| formula | system | functional | remark | ΔW_sep per solute atom (Rice-Wang), solute at the most stable site of either fracture surface, negative for embrittlement [eV] |
|---|---|---|---|---|
| N segregant at the Σ3 (112)[1-10] STGB in bcc Mo | A = 0.73 nm² per solute | PBEsol | only its sign in r2SCAN was checked against measurements | -0.51 |